Calculated properties

According to PBEsol on rescaled r2SCAN geometries, the V_C–B complex in AlCTa2 [No. 194] (remark: not checked against measurements; the lowest interstitial has a host atom off its site, which may take a high barrier to reach; in the undisturbed crystal it would dissolve less, bind to vacancies more strongly and perhaps move faster) has a log10 of the vacancy concentration per host atom required to trap 50% of the B at 100 °C of -43.3, a log10 of the vacancy concentration per host atom required to trap 50% of the B at 400 °C of -23.9 and a log10 of the vacancy concentration per host atom required to trap 50% of the B at 800 °C of -14.9. According to r2SCAN+rVV10, wurtzite Al0.67Sc0.33N with Zn on 2.08% of the cation sites and Ti on 2.08% of the cation sites (stress-free, one quasi-random Al30Sc16TiZnN48 cell, lowest unconstrained path found for polarization reversal in 48 formula units) has a volume per cation at the transition state of 21.92 Å^3, a c/a ratio at the transition state of 1.251 and a calculated E_gap (at the transition state) of 1.86 eV. At the RPBE on rescaled r2SCAN geometries level, the substitutional-interstitial Ir-N pair (Ir on the Cu site) in copper (Cu) [No. 225] (supercell with 108 lattice sites) (remark: not checked against measurements; may not be converged with the k-mesh) shows a binding energy of the lowest-energy configuration found (positive = attractive) of 0.054 eV. At the r2SCAN+rVV10//rev-vdW-DF2 level, the surface step AlH3* + CuI* → AlH3I* + Cu* on the Al/Cu-terminated (101) surface of θ-CuAl2 (remark: the same calculation in rev-vdW-DF2 missed its lab check; further bonds break past the saddle) shows an activation energy E_a (reference: reactants adsorbed separately) of 0.23 eV. At the DFT-r2SCAN level, Nb_Rh at the Σ3 (112)[1-10] STGB in CsCl-type RhAl (Rh substitutional site, 1.4 Å off the boundary plane, 1 solute/0.87 nm²) (remark: not checked against measurements) shows an energy of the segregated solute minus that of the solute on a substitutional site in bulk RhAl of -0.51 eV. At the DFT-r2SCAN level, V_O+NH near the interface of amorphous HfO2 on amorphous Al2O3 (0.1 angstroms inside the Al2O3 (amorphous) from interface 1) (remark: one site in one model; shallow levels aren't counted; the passivant doesn't stay bonded at the defect; includes a wider rearrangement of the stack; a more oxidized form may be more stable; its depth differs with its charge) shows a lowest-formation-energy charge state with the Fermi level at the valence band edge of amorphous HfO2 of 6 e and a stable defect charge for the Fermi level at the bottom of the conduction band of amorphous HfO2 of -2 e. According to RPBE-D3//r2SCAN+rVV10, hydroxylated β-Ga2O3(010) (5.8 terminal + 5.8 bridging OH per nm²) with adsorbed Mo(CO)6 (molecular adsorption, coverage 0.73 nm⁻²) (remark: not checked against measurements) has an adsorption energy, defined as E(adsorbate/surface) − E(surface) − E(free adsorbate) of -0.60 eV. According to DFT-r2SCAN, an O atom (bonded to 3 In and 1 Zn; 3.06 Å from the defect) at an O vacancy (charge 0; the missing O was bonded to 2 In and 2 Zn; nearest metals Zn at 1.8 Å, In at 1.9 Å, Zn at 2.1 Å, In at 2.4 Å and Ga at 3.4 Å) in amorphous oxide with a metal composition of In:Ga:Zn = 4:2:3 (remark: such values missed their lab check; a learned potential made the glass) has an oxygen-17 quadrupolar coupling C_Q of 4.71 MHz and an electric-field-gradient (EFG) asymmetry η of 0.89. At the LAK on r2SCAN geometries level, zinc-blende SiC (3C, F-43m) containing 7.6×10²⁰ Zn atoms/cm³ in place of 1.56% of the Si atoms (periodically doped with neutral impurities, r2SCAN cell parameters from before doping, excluding SOC) (remark: not checked against measurements) shows a calculated intrinsic band gap of the host material of 2.134 eV. At the DFT-HSE06 level, Pd on Ga's site in zinc-blende GaAs [F-43m] (net spin 2 μB at charge -1 and 1 μB at charge -2) (remark: the spin is unsure; such energies were too low in their lab check) shows an E_em^vert (e⁻ capture, initial q = -1) of 0.11 eV, a vertical optical transition energy for electron ionization at q = -2 of 0.42 eV, a vertical emission energy for radiative hole capture at charge state -2 of 0.93 eV and a vertical photoionisation energy for hole release from charge state -1 of 1.24 eV. According to PBEsol on r2SCAN geometries, one impact of a neutral 25 eV Xe atom on two-dimensional WSe2 monolayer (impacting along the normal, in-plane distances 0.51 Å from the uppermost Se and 1.48 Å from W 1.7 Å below the top, at 0 K) (remark: not checked against measurements; one trajectory, not a mean) has an E_final − E_initial (relaxed slab + outgoing species at rest vs. untouched slab + free projectile) of 6.38 eV. At the r2SCAN+rVV10 level, the reaction O-AlEt2* + H2O2 → O-AlEt(OOH)* + C2H6 (co-reactant's ligand exchange; following O-H* + AlEt3 → O-AlEt2* + C2H6; the grafted Al is bonded to one O and one OH of the surface) on α-cristobalite SiO2(101) surface with 4.9 single silanol groups/nm² (computational cell spanning 1.63 nm^2) (remark: includes a rearrangement of the surface) shows a zero-point energy correction to the adsorption energy before reaction of 0.08 eV. At the DFT-r2SCAN level, an O atom (bonded to 2 In and 2 Zn; 3.96 Å from the defect) at interstitial H (charge -1; as H on metal; nearest metals In at 1.9 Å, In at 2.1 Å, Zn at 2.7 Å, Zn at 2.9 Å and In at 3.1 Å) in amorphous In-Ga-Zn oxide (In:Ga:Zn = 5:1:6) (remark: not checked against measurements; a learned potential made the glass; usually not the lowest form at this charge; without the cell's charged background, about 0.2 eV higher per unit of positive charge; with the core hole its sign may differ) shows an initial-state O 1s core-level binding energy shift relative to the O average in the defect-free film of -0.27 eV and an initial-state ΔBE(O 1s) vs. the same atom without the defect of 0.09 eV. At the HSE06 on r2SCAN geometries level, an In atom (bonded to 4 O and 1 H; to 5 O without the defect; 1.91 Å from the defect) at an O vacancy holding one H (charge +1; as H on metal; the missing O was bonded to 3 In and 1 Ga; nearest metals In at 2.0 Å, In at 2.1 Å, Ga at 2.1 Å, In at 2.7 Å and Ga at 3.7 Å) in amorphous indium gallium oxide with an atomic In:Ga ratio of 3:1 (remark: such values missed their lab check, which had only other elements; a learned potential made the glass) shows a ¹¹⁵In quadrupolar coupling constant C_Q of 143 MHz. According to DFT-r2SCAN, charge-compensated La-doped Hf0.75Zr0.25O2, space group Pbcn (No. 60), 6.25% cation-site doping, 1.56% of O sites vacant (fully relaxed, single Hf23Zr7La2O63 SQS) (remark: not checked against measurements) has a smallest of the three pseudocubic lattice parameters of 4.980 Å, an intermediate pseudo-cubic cell parameter of 5.248 Å and a largest pseudocubic lattice parameter of 5.717 Å. At the DFT-HSE06 level, a Nb-for-Sr substitution (NbSr) in cubic strontium titanate shows a nearest-neighbor Nb-O distance (charge state +3) of 1.93 Å, a magnitude of the Nb displacement from its lattice site for defect charge +3 of 0.61 Å, a nearest-neighbor Nb-O distance (charge state +2) of 2.01 Å, a magnitude of the Nb displacement from its lattice site for defect charge +2 of 0.85 Å, a nearest-neighbor Nb-O distance (charge state +1) of 2.07 Å and a magnitude of the Nb displacement from its lattice site for defect charge +1 of 0.86 Å. According to PBEsol ΔSCF on r2SCAN+rVV10 geometries, an F atom (bonded to Ta of the surface) of reacted CF (split into C (on N and Ta) and F (on Ta)) on clean cubic TaN(100) in a distorted geometry (coverage 0.65 × 10¹⁴ cm⁻²) (remark: its lab check passed, but had no case like this; the thin slab distorts; the surface is metastable, as it has a lower form; the slab is probably too thin, so it may be 0.4 eV off; other products may be lower) has an E_B(F 1s) (E_F = 0, calibrated to one experimental line) of 684.26 eV. At the r2SCAN with HSE06 band edges level, Bi on Be's site in wurtzite BeO [P63mc] shows a most positive stable charge of 3 e. At the r2SCAN+rVV10 level, a C atom (bonded to O and 2 C, and to O of the surface) of intact adsorbed hexafluoroacetylacetone (enol) on hydroxylated monoclinic HfO2(001), with 7.6 bridging OH per nm² (coverage 0.95 per nm²) (remark: at best metastable, as a reacted form is lower) shows a bond length d(C-O) of 1.41 Å, a shortest C–C bond of 1.50 Å, a longest C–C bond of 1.56 Å, an adsorbate–substrate bond distance d(C–O) of 1.42 Å and a vertical position with respect to the top non-H surface atom prior to adsorption of 1.3 Å. At the DFT-PBEsol level, the polar Pca2₁ phase of HfO2 with 6.25 cat.% Gd and compensating vacancies on 1.56% of O sites (epitaxially strained to the (001) plane of the polar phase at +2% biaxial strain, in its own lowest-energy orientation, single Hf30Gd2O63 SQS) (remark: not checked against measurements) shows a total energy relative to the ferroelectric orthorhombic (Pca2_1) film of -14.3 meV per formula unit. According to PBE0-D3(BJ)//ωB97X-D3(BJ), the bimolecular gas-phase abstraction step OH + CoH(PF3)4 → H2O + Co(PF3)4 (remark: the same calculation in ωB97M-V missed its lab check on transition metals' reaction enthalpies) has a Δ_rH(298 K) of -205.4 kJ mol⁻¹. At the DFT-HSE06 level, an Al–S defect pair (AlGe–SGe) in diamond-cubic germanium (spin-polarized, total moment 1 μB at charge state 0 and 0 μB at charge state -1) (remark: it has rearranged away from the named sites; one vibration describes it poorly; from an extrapolated curve; such barriers missed their lab check, and real ones can be far lower) shows a height of the crossing point above the initial-state minimum in the configuration coordinate diagram, hole capture at q = -1 of 0.00 eV. At the DFT-r2SCAN level, vanadium-doped SiGe (F-43m) with a dopant concentration of 7.3×10²⁰ atoms/cm³ (3.12% of the germanium replaced) (periodically doped ordered alloy, neutral impurities, r2SCAN cell parameters from before doping, excluding SOC) (remark: not checked against measurements) shows a spin magnetic moment per dopant atom of 2.48 μ_B, a magnetic moment of the vanadium atom of 1.98 μ_B and a magnetic moment on the atoms neighboring V of -0.10 μ_B. According to RPBE//rev-vdW-DF2, the elementary step CH3NC(CH3)O* + O* → CH3C(O)NCH2* + OH* on Co(0001) has an activation energy E_a (reference: reactants adsorbed separately) of 1.39 eV.